DFT results

Calculations on the gas-phase reaction HfCl3Br → HfCl3 + Br with a collision-limit estimate on ωB97M-V//PBE0-D3(BJ) (remark: not checked against measurements) yield a log10 of an upper bound on the high-pressure rate constant in s⁻¹ (200 °C) of -30.2, a log10 of an upper bound on the high-pressure rate constant in s⁻¹ (300 °C) of -22.0 and a log10 of an upper bound on the high-pressure rate constant in s⁻¹ (400 °C) of -16.3.
Calculations on the gas-phase reaction SiEt(NMe2)3 → SiEt(NMe2)2 + NMe2 with a collision-limit estimate on PBE0-D3(BJ) (remark: not checked against measurements) yield a log10 of an upper bound on the high-pressure rate constant in s⁻¹ (200 °C) of -21.7, a log10 of an upper bound on the high-pressure rate constant in s⁻¹ (300 °C) of -14.4 and a log10 of an upper bound on the high-pressure rate constant in s⁻¹ (400 °C) of -9.3.
With a collision-limit estimate on PBE0-D3(BJ), we obtain for the gas-phase reaction ZnMe(NCO) → ZnMe + NCO (remark: not checked against measurements) a log10 of an upper bound on the high-pressure rate constant in s⁻¹ (200 °C) of -30.7, a log10 of an upper bound on the high-pressure rate constant in s⁻¹ (300 °C) of -22.2 and a log10 of an upper bound on the high-pressure rate constant in s⁻¹ (400 °C) of -16.2.
Calculations on the gas-phase reaction SiH3(SiMe3) → SiH3 + SiMe3 with a collision-limit estimate on ωB97M-V//PBE0-D3(BJ) (remark: not checked against measurements) yield a log10 of an upper bound on the high-pressure rate constant in s⁻¹ (200 °C) of -18.3, a log10 of an upper bound on the high-pressure rate constant in s⁻¹ (300 °C) of -11.9 and a log10 of an upper bound on the high-pressure rate constant in s⁻¹ (400 °C) of -7.5.
With a collision-limit estimate on PBE0-D3(BJ), we obtain for the gas-phase reaction BiMeCl2 → BiCl2 + Me (remark: not checked against measurements) a log10 of an upper bound on the high-pressure rate constant in s⁻¹ (200 °C) of -5.0, a log10 of an upper bound on the high-pressure rate constant in s⁻¹ (300 °C) of -1.0 and a log10 of an upper bound on the high-pressure rate constant in s⁻¹ (400 °C) of 1.7.
Calculations on the gas-phase reaction GaBr3(PH3) → GaBr3 + PH3 with a collision-limit estimate on CCSD(T)//PBE0-D3(BJ) (remark: not checked against measurements) yield a log10 of an upper bound on the high-pressure rate constant in s⁻¹ (200 °C) of 10.5, a log10 of an upper bound on the high-pressure rate constant in s⁻¹ (300 °C) of 11.7 and a log10 of an upper bound on the high-pressure rate constant in s⁻¹ (400 °C) of 12.5.
With a collision-limit estimate on ωB97M-V//PBE0-D3(BJ), we obtain for the gas-phase reaction ZnCl2(NHMe2) → ZnCl2 + HNMe2 (remark: not checked against measurements) a log10 of an upper bound on the high-pressure rate constant in s⁻¹ (200 °C) of 6.0, a log10 of an upper bound on the high-pressure rate constant in s⁻¹ (300 °C) of 8.0 and a log10 of an upper bound on the high-pressure rate constant in s⁻¹ (400 °C) of 9.3.
Calculations on the gas-phase reaction MoO(OMe)4 → MoO(OMe)3 + OMe with a collision-limit estimate on r²SCAN-D4//PBE0-D3(BJ) (remark: not checked against measurements) yield a log10 of an upper bound on the high-pressure rate constant in s⁻¹ (200 °C) of -11.3, a log10 of an upper bound on the high-pressure rate constant in s⁻¹ (300 °C) of -5.8 and a log10 of an upper bound on the high-pressure rate constant in s⁻¹ (400 °C) of -2.0.
Calculations on the gas-phase reaction Ba(NMe2)2 → Ba(NMe2) + NMe2 with a collision-limit estimate on CCSD(T)//PBE0-D3(BJ) (remark: not checked against measurements) yield a log10 of an upper bound on the high-pressure rate constant in s⁻¹ (200 °C) of -9.2, a log10 of an upper bound on the high-pressure rate constant in s⁻¹ (300 °C) of -4.2 and a log10 of an upper bound on the high-pressure rate constant in s⁻¹ (400 °C) of -0.8.
Calculations on the gas-phase reaction PCl5 → PCl4 + Cl with a collision-limit estimate on r²SCAN-D4//PBE0-D3(BJ) (remark: not checked against measurements) yield a log10 of an upper bound on the high-pressure rate constant in s⁻¹ (200 °C) of -5.7, a log10 of an upper bound on the high-pressure rate constant in s⁻¹ (300 °C) of -1.5 and a log10 of an upper bound on the high-pressure rate constant in s⁻¹ (400 °C) of 1.4.
Calculations on the gas-phase reaction Mn(triaz)2 → Mn(triaz) + triaz (triaz: 1,3-diisopropyltriazenido) with a collision-limit estimate on ωB97M(2)//PBE0-D3(BJ) (remark: not checked against measurements) yield a log10 of an upper bound on the high-pressure rate constant in s⁻¹ (200 °C) of -21.9, a log10 of an upper bound on the high-pressure rate constant in s⁻¹ (300 °C) of -14.4 and a log10 of an upper bound on the high-pressure rate constant in s⁻¹ (400 °C) of -9.1.
With a collision-limit estimate on ωB97M(2)//PBE0-D3(BJ), we obtain for the gas-phase reaction Ti(nPr)(NMe2)3 → Ti(NMe2)3 + nPr (remark: not checked against measurements) a log10 of an upper bound on the high-pressure rate constant in s⁻¹ (200 °C) of -9.1, a log10 of an upper bound on the high-pressure rate constant in s⁻¹ (300 °C) of -4.0 and a log10 of an upper bound on the high-pressure rate constant in s⁻¹ (400 °C) of -0.5.